DFT results

## α-cristobalite SiO2(101) with 4.9 single silanols per nm², band of the rock of CH3 bonded to Si (mixed with the antisymmetric Si-C stretch of CH3 bonded to Si; the 2nd highest in wavenumber of 3 such; 2 modes per cell) at the reacting site before the step O-SiMe3* + AlMe2(OiPr) → O-AlMe(OiPr)* + SiMe4 (earlier: SiMe3(NMe2) binds at O-H and loses NMe2 as HNMe2), 1.6 nm² cell
DFT-PBEsol results
remark: not checked against measurements; rough, from few k-points
infrared intensity per cell, sum of the two in-plane polarizations: 90 km/mol

## amorphous InGaZnO₄ surface model (OH coverage = 6.9 nm⁻²), band of the bend of OH bonded to Ga and In (the higher in wavenumber of 2 such; one mode per cell) at the reacting site before the step O-ZrCl3* + H2O → O-ZrCl2(OH)* + HCl (earlier: ZrCl4 binds at O-H and loses Cl as HCl), 1.2 nm² cell
r²SCAN+rVV10 results
remark: not checked against measurements; one small patch, and a learned potential made the glass; other bonds also changed, which the equation doesn't show
IR band intensity per simulation cell (electric field along the surface normal): 7.9 km/mol

## otherwise H-covered Si(110), band of the Ge-H stretch of GeH bonded to Ge and two Si (one mode per cell) at the reacting site before the step Br* + H* → HBr(g) (at two bonded surface atoms (Ge-Br and Ge-H)), 1.3 nm² cell
r²SCAN+rVV10 results
remark: not checked against measurements
IR band intensity per simulation cell (electric field along the surface normal): 11 km/mol